Computed values

- rhombohedral Nb1 O2 Ti1 (R3̄m, no. 166): r²SCAN+U bulk modulus 235 GPa
- Mg2Fe3Si3N8 (P-4): r²SCAN bulk modulus 189 GPa
- dreyerite (bismuth vanadate): r²SCAN+U bulk modulus 125 GPa; vs expt.: BiVO4 (C2/c): bulk modulus = 150 GPa
- trigonal Cu2 Dy1 P2 (P3̄m1, no. 164): r²SCAN bulk modulus 113 GPa
- CuZnSe2 (P3m1): r²SCAN bulk modulus 69 GPa
- orthorhombic Hg1 Mn5 Rb2 Te8 Tl2 (Pba2, no. 32): r²SCAN+rVV10 bulk modulus 23 GPa
- tetragonal Ag1 O2 Tl1 (I4/mmm, no. 139): r²SCAN bulk modulus 64 GPa
- Ta6InSb (Pm-3): r²SCAN bulk modulus 190 GPa
- monoclinic Bi4 Ga4 In6 O21 Sc2 (Cm, no. 8): r²SCAN bulk modulus 127 GPa
- trigonal C2 N1 O2 Tm6 (P3̄m1, no. 164): r²SCAN bulk modulus 121 GPa
- orthorhombic B4 O1 Sc3 (Imm2, no. 44): r²SCAN bulk modulus 158 GPa
- rhombohedral Co3 Mn1 (R3̄m, no. 166): r²SCAN bulk modulus 173 GPa